DFT results

With HSE06, we obtain for a vacancy on O's site in wurtzite beryllium oxide (q = +2) (remark: a lower structure may have been missed; this charge state may not be the stable one) a d(vac–Be) for the 3 Be atoms closest to the vacancy of 2.03 Å and a d(vac–Be) for the 4th nearest Be atom of 2.21 Å.